Crystal & Space group & Method & Shear modulus G [GPa] & Modulus of elasticity [GPa] \\
\hline
Hg7 Pd3 & Immm, No. 71 & r²SCAN & 17 & 47 \\
Y2Cu2O2(OH)SeS & R-3m & r2SCAN+D4 & 34 & 89 \\